BiTlF6 (R-3), Sb substituting for Bi, 1 in 4 by HSE (remark: doubtful: it includes the strain energy of another functional's geometry) → substitutional energy 0.62 eV
Mg₂TiGa (P4/mmm), Mo_Ti, substitution level 1/8 by GGA-PBEsol → substitutional energy 0.92 eV
InGaSe2 (P3m1), sheet, 1 layer by vdW-DF-cx → formation energy from the elements -0.49 eV/atom
CsCl-type ruthenium monosilicide, Zn_Ru, substitution level 1/16 by r2SCAN+SOC (remark: doubtful: it includes the strain energy of another functional's geometry) → substitutional energy 3.45 eV
NbVO5 (C2/m), Sn substituting for Nb, 1 in 6 by rVV10 → substitutional energy 6.10 eV
sulfur (C222₁) by r2SCAN+D3(BJ) (remark: doubtful: it relaxed to a cell whose proportions differ from the given one's by over 8%) → calculated energy band gap 1.84 eV [measured: S (native sulfur, Fddd): band gap = 2.6 eV (approximate)]
(001)-oriented VNiGe surface (P2₁/m), 13.4-Å-thick slab by HSE → work function 4.50 eV
(100)-oriented Pt₅Cu₄ surface (I4/mmm), 8.1-Å-thick slab by MGGAC → work function 4.96 eV
NiO (Fm-3m) by r²SCAN (remark: not the ground state) → maximum atom-resolved spin moment 1.699 μ_B [measured: ordered moment = 1.8 μB (for Ni, neutron diffraction)]
La₂HfO₅ (C2/c), Hfᵢ⁰, periodic cell with 48 atoms by CAM-B3LYP → calculated maximum gap around the Fermi energy 3.678 eV, calculated ε(lowest unoccupied) − ε(highest occupied) 3.474 eV, net spin magnetic moment per cell 2 μ_B
(001)-oriented ullmannite-type IrSbSe surface, 6.2-Å-thick slab by r²SCAN → E_vac − E_CBM 4.50 eV
CuClI (C2/m), freestanding sheet, 1-layer by MACE-MPA-0 (machine-learned potential) (remark: doubtful: it includes the strain energy of another functional's geometry) → formation energy from the elements -0.44 eV/atom
Ni₂AuIn₄, slab model of the (101̄1) surface, roughly 7 angstroms thick, using the ordered phase's crystallographic axes, outermost indium atoms replaced by bismuth by r²SCAN → work function 4.23 eV
MgGa₆Al (P4/mmm), Sn_Ga (next to 8 Ga and 4 Mg), Sn doping level: 16.7% by GGA-PBEsol → near-Fermi-level density of states (DOS, window half-width ≈ 0.4 eV) 0.389 states/eV per atom
RbCaVCl₆ (P312) by r²SCAN → net spin moment 0.22 μB per atom
GeSi₅ (P2/c), Si_Ge⁰, 48-site supercell, μ_Ge at the Ge-rich limit by HSE (remark: doubtful: it includes the strain energy of another functional's geometry) → E_f -0.04 eV